We ran LAK on r2SCAN geometries on a Ga atom (with a share of the trapped electrons; neighbours O at 1.93, 1.96 and 2.00 Å; nearest metal Ga at 2.62 Å; 1.3 Å from the defect) at an O vacancy (charge 0; the missing O was bonded to 1 In and 2 Ga; nearest metals Ga at 1.3 Å, Ga at 1.4 Å, In at 2.6 Å, Ga at 3.3 Å and In at 3.7 Å) in a-InGaO (In:Ga = 1:5) (remark: such values missed their lab check; a learned potential made the glass) and found that its ⁷¹Ga quadrupole coupling constant (C_Q) is -22.4 MHz and its EFG asymmetry parameter η is 0.41.
When a Ga atom (bonded to 5 O at 1.86 to 1.97 Å) in a-GaZnO (Ga:Zn = 2:1) (defect-free, melt-quenched sample 6) is calculated with HSE06 on r2SCAN geometries (remark: such values missed their lab check; a learned potential made the glass), the ⁷¹Ga quadrupole coupling constant (C_Q) is -4.6 MHz.
We ran LAK on r2SCAN geometries on a Ga atom (bonded to 4 O; to 5 O without the defect; 2.10 Å from the defect) at an O vacancy (charge +2; the missing O was bonded to 2 Ga and 2 Zn; nearest metals Ga at 2.1 Å, Zn at 2.2 Å, Zn at 2.5 Å, Ga at 2.6 Å and Ga at 3.4 Å) in amorphous oxide with a metal composition of In:Ga:Zn = 1:2:1 (remark: such values missed their lab check; a learned potential made the glass) and found that its ⁷¹Ga quadrupole coupling constant (C_Q) is 22.1 MHz.
When a Ga atom (bonded to 4 O; 3.47 Å from the defect) at an O vacancy (charge 0; the missing O was bonded to 4 In; nearest metals In at 2.0 Å, In at 2.1 Å, In at 2.2 Å, In at 2.6 Å and Ga at 3.5 Å) in amorphous oxide with a metal composition of In:Ga:Zn = 3:1:2 is calculated with HSE06 on r2SCAN geometries (remark: such values missed their lab check; a learned potential made the glass; includes a lasting rearrangement of the glass), the ⁷¹Ga quadrupole coupling constant (C_Q) is 16.7 MHz.